First-principles data

1. CuHf4S8 (space group I-4m2, No. 119), neutral Hf monovacancy (V(Hf)), 26-atom supercell, referenced to the pure elements: SevenNet-l3i5 (machine-learned potential) defect formation energy 5.68 eV
2. Ga2Cu7Ca3 (space group C2/m, No. 12), neutral antisite Cu on the Ga sublattice (Cu(Ga)), 36-atom supercell, referenced to the pure elements: PBEsol defect formation energy 0.54 eV